BiSbS3 [C2] (+2.4% biaxial strain in the (100) plane) was studied in PBE+D3(BJ) (remark: doubtful: it relaxed to a cell whose proportions differ from the given one's by over 8%), where its volume equals 25 Å^3/atom. La<sub>5</sub>YO<sub>9</sub> [P3m1, #156] (biaxial ε<sub>∥</sub> = -2.4%, (0001) plane) was studied in GGA-PBE, where its strain energy per atom equals 14.24 meV/atom and its average in-plane stress (tensile positive) equals -5.968 GPa. HfZr<sub>3</sub>O<sub>8</sub> [P-4m2, #115] was studied in r²SCAN, where its average electron effective mass equals 0.90 mₑ. Within PET-OMat-S (machine-learned potential), Pb4SSeTe2 [C2/m] is found to have a volume of 32 Å^3/atom. Within LDA, Al2MnAg [P4/mmm] is found to have a DOS within ~0.2 eV of E<sub>F</sub> of 0.497 states/eV per atom, a mean carrier speed at the Fermi energy of 3.804 10⁵ m/s, a spin polarisation near the Fermi level of -30.27 % and a maximum spin magnetic moment on a single atom of 1.866 μ_B. Within rigid-ion Morse (force field), SnGeO4 [P2/c] (-2.4% biaxial strain in the (100) plane) is found to have a volume of 10 Å^3/atom. Within GGA-PBE, hexagonal CdSe ([11-20] axis strained uniaxially by -1.5%) is found to have a softest optical mode frequency at q = 0 (negative if unstable) of 30.97 1/cm. Within GGA-PBEsol, Ba2PCl [R-3m] (+4.5% uniaxial strain along [1-100]) is found to have a calculated E<sub>g</sub> of 0.8 eV. B<sub>6</sub>N<sub>5</sub>Sb [R32, #155] was studied in r²SCAN (remark: doubtful: it includes the strain energy of another functional's geometry), where its E<sub>f</sub> equals -0.4 eV per atom. NbRuN<sub>2</sub> [P-6, #174] (at 4.5 GPa) was studied in PET-OMat-S (machine-learned potential), where its volume equals 11 Å^3/atom. MoNb2N3 [P-3m1] was studied in r²SCAN, where its DOS within ~0.2 eV of E<sub>F</sub> equals 0.530 states/eV per atom. Within PBEsol+D3(BJ)-ATM, ZrTiO4 [I-4m2] (+2% biaxial strain in the (001) plane, other dimensions held) is found to have a softest optical mode frequency at q = 0 (negative if unstable) of -215.3 1/cm, a relative permittivity ε<sub>r</sub> (electronic contribution, averaged over directions) of 5.624, an orientationally averaged refractive index in the long-wavelength limit of 2.372 and a linear birefringence (e-ray index minus o-ray index) of -0.138. In the lab, ZrTiO4 (Pbcn) shows a refractive index of 2.2 (film, at 500 nm). AuCuZn2Si2 [F222] was studied in vdW-DF, where its DOS within ~0.2 eV of E<sub>F</sub> equals 0.332 states/eV per atom. Within r²SCAN, NbSn2 [Fddd] (on the lattice of VSn2) is found to have a DOS within ~0.4 eV of E<sub>F</sub> of 0.455 states/eV per atom. Within LAK, Pd<sub>6</sub>Ge<sub>2</sub>Si [P-62m, #189] (biaxial ε<sub>∥</sub> = +3.6%, (0001) plane) is found to have a DOS within ~0.2 eV of E<sub>F</sub> of 0.249 states/eV per atom. A sheet of PbZrBr6 was studied in rSCAN, where its calculated minimum direct band gap equals 3.045 eV.